DFT results

AlB2-type YB2 (P6/mmm) | DFT (PBEsol) | density of states within about 0.4 eV of the Fermi energy 0.345 states/eV per atom
ZnCuS2 (P3m1), Zn_{Cu}^{0} defect, 36-atom simulation cell, +2% equibiaxial strain parallel to (0001) | DFT (PBEsol) | density of states within about 0.4 eV of the Fermi energy 0.468 states/eV per atom
BiZn (Pbca), Pb_{Bi} defect, 6.25% Pb doping | DFT (PBE) (remark: doubtful) | density of states within about 0.4 eV of the Fermi energy 0.167 states/eV per atom
Pd, Ga_{Pd} defect, 1 out of 27 | RPBE (remark: doubtful) | density of states within about 0.4 eV of the Fermi energy 1.411 states/eV per atom
TaCsTe3 (P6_3/mmc) | DFT (r2SCAN) | density of states within about 0.4 eV of the Fermi energy 0.357 states/eV per atom
ThBaTe4 (C2/m) | DFT (r2SCAN) | density of states within about 0.4 eV of the Fermi energy 0.107 states/eV per atom
WNbS2Te2 (P3m1), Ta_{Nb} defect, 25% Ta doping | DFT (r2SCAN) (remark: doubtful: the cells may differ in a second way, such as a distortion that only some of them made, so their differences needn't come from the stated change) | density of states within about 0.4 eV of the Fermi energy 0.382 states/eV per atom
Ba2SrCa3Hg4 (Pm) | DFT (PBE) (remark: doubtful: it relaxed to a cell whose proportions differ from the given one's by over 8%) | density of states within about 0.4 eV of the Fermi energy 0.902 states/eV per atom | excess enthalpy over a mechanical mixture of Amm2 Sr3Ca3Hg4 and Amm2 Ba3Ca3Hg4 4.598 meV per atom